{"formula": "rhombohedral Hg₂Zn₃SSe₄", "sg": "#160", "xc": "vdW-DF-C09", "V/N [Å3/atom]": 24.2}